Calculated properties

low-density non-crystalline InGaZnO4 (mass density 5.53 g/cm³), Zn atom (bonded to 3 O and 1 H; to 4 O without the defect; 1.83 Å from the defect) at interstitial H (charge -1; as H on metal; nearest metals Ga at 1.7 Å, Zn at 1.8 Å, Zn at 2.1 Å, Zn at 3.3 Å and Ga at 3.7 Å) by HSE06 on r2SCAN geometries (remark: such values missed their lab check; a learned potential made the glass; usually not the lowest form at this charge; includes a lasting rearrangement of the glass) => quadrupole coupling C_Q of ⁶⁷Zn 30.9 MHz